## HfZr2C3 (space group P3m1), +0.8% biaxial strain in the (0001) plane
DFT (r2SCAN) results
energy difference ΔE with respect to the unstrained lattice: 1.563 meV atom⁻¹
half-trace of the in-plane stress tensor (compression negative): 1.903 GPa

## zinc-blende InP (space group F-43m), +3.6% shear strain between [110] and [001]
DFT (r2SCAN) results
energy difference ΔE with respect to the unstrained lattice: 4.834 meV atom⁻¹
stress in shear: 1.669 GPa